First-principles data

MS0 predicts that the (110) surface of Fr4HfTe4 in I-42m (16.4 Å film) has an ionization energy of 4.01 eV.

GW (G0W0 from PBE) predicts that a neutral S vacancy (next to 1 Pt and 1 S) in BaPtS6 in P-1 (24-atom cell) has a calculated widest gap near the Fermi level of 1.941 eV and a calculated gap between filled and empty levels of 1.941 eV.

LDA predicts that neutral antisite Ca on the Zn sublattice (CaZn) in Ca2O3Zn in Immm, No. 71 (30-atom host supercell, chemical potentials taken from the elemental phases) (remark: doubtful: it includes the strain energy of another functional's geometry) has a defect formation energy of -3.92 eV.

r2SCAN predicts that As2Ga7N3Sb2 in P1, No. 1 has a calculated band gap of 0.33 eV.

r2SCAN predicts that a neutral Li vacancy in Rb2NaLiTe2 in P-4m2 (24-atom cell) has a net spin moment of the cell of 0.999 μB and a largest spin moment on one atom of 0.119 μB.

PBEsol predicts that TaZn8 in I4/mmm has a volume of 14.2 Å³/atom.

SCAN+rVV10 gives the (010) surface of Y4CuIn in P21/m (13.9 Å film) a work function of 2.83 eV.

MACE-MPA-0 (machine-learned potential) gives Cr4Mo2V3 in P-3m1, No. 164 a lowest optical phonon at the zone centre (negative if imaginary) of 143.8 cm⁻¹.

MACE-MPA-0 (machine-learned potential) gives Ga4Mn2Sc in I4/mmm, No. 139 (remark: without LO-TO splitting) a top optical phonon of 277 cm-1.

r2SCAN predicts that Cs2K2Mg4Sb3As in I4mm has a hole mass (harmonic mean over directions) of 0.560 m_e, a shear modulus (Hill average) of 11.95 GPa, a Young's modulus (Hill average) of 29.78 GPa, an energy of mixing from CsKMg2Sb2 and CsKMg2As2 in the P4mm structure of 10.86 meV/atom, a Poisson's ratio (Hill average) of 0.246 and a longitudinal speed of sound in a polycrystal of 3.128 km/s.

rVV10 gives PdNb2Se6 in C2/m a calculated band gap of 0.00 eV.

HSE06 gives the ordered In0.25Al0.75Sb (010) surface in Cm, No. 8 (4.4-Å-thick slab) a mean distance to the nearest neighbour of 2.640 Å, a distance between the film's outermost nuclei of 2.905 Å and a shortest distance between two atoms of 2.612 Å.

r2SCAN predicts that In substituting for Ag in AgCu6 in R-3 (1 in 4) has a density of states within about 0.4 eV of the Fermi level of 0.280 states/eV per atom.

r2SCAN+D4 gives Br on the Cl site (BrCl) in Cl2H8N4Zn in C2/m, No. 12 (1 of 6 replaced) a calculated widest gap near the Fermi level of 5.219 eV and a calculated gap between filled and empty levels of 5.219 eV.

WC predicts that Hf5W in Cmmm has a density of states within about 0.4 eV of the Fermi level of 1.132 states/eV per atom.

r2SCAN predicts that the AuCuGa2O4 (11-20) surface in P-6m2, No. 187 (6.0-Å-thick slab) has an ionization energy of 4.88 eV.

r2SCAN+D4 predicts that Na on the In site (NaIn) in wurtzite InN (1 of 24 replaced) has a net spin moment of the cell of 2 μB and a largest spin moment on one atom of 0.367 μB.

r2SCAN gives the In4La3Mg2 (010) surface in C2/m, No. 12 (5.0-Å-thick slab) a work function of 3.49 eV.

PBEsol gives AuNbSe2 in P63/mmc, No. 194 a shear modulus (Hill average) of 39.37 GPa, a Young's modulus (Hill average) of 104.0 GPa, an elastic constant C11 of 134.4 GPa, an elastic constant C12 of 33.95 GPa, an elastic constant C13 of 74.88 GPa and an elastic constant C33 of 354.9 GPa.

PBEsol gives Ni on the Pt site (NiPt) in Mn3Nb2Pt in R-3m, No. 166 (1 of 4 replaced) a density of states within about 0.4 eV of the Fermi level of 1.087 states/eV per atom.

r2SCAN gives the Ca2CdPt2 (010) surface in Immm, No. 71 (8.7-Å-thick slab) a mean distance to the nearest neighbour of 2.758 Å, a distance between the film's outermost nuclei of 7.961 Å and a shortest distance between two atoms of 2.521 Å.

r2SCAN predicts that neutral antisite Si on the Pd sublattice (SiPd) (site 3 of 3) in NiPd3Si4 in Pm, No. 6 (32 atoms per supercell) has a mean outward shift of the defect site's first shell of neighbours of 0.025 Å and a largest shift of a host atom of 0.457 Å.

r2SCAN predicts that the Mg2Nb2O7 (110) surface in C2/m, No. 12 (10.4-Å-thick slab) has an ionization energy of 7.47 eV.

PBEsol gives the neutral Cl self-interstitial (Cl_i) in AgCl6Li2Mn in P1, No. 1 (30 atoms per supercell) a net spin moment of the cell of 11 μB and a largest spin moment on one atom of 3.541 μB.